With HSE06 at r2SCAN's lattice, we obtain for Mg on Hf's site in HfZrO4 in Pc (polar orthorhombic phase, Hf and Zr in alternate (001) planes, charge -1, C1 symmetry) a mean distance from Mg to 5 O neighbours (for the defect's Mg) of 2.124 Å.